Task: estimate the PBE+U result for MoFe6Ca4O16 (Fmm2).
Answer: largest atomic spin magnetic moment 4.210 Bohr magnetons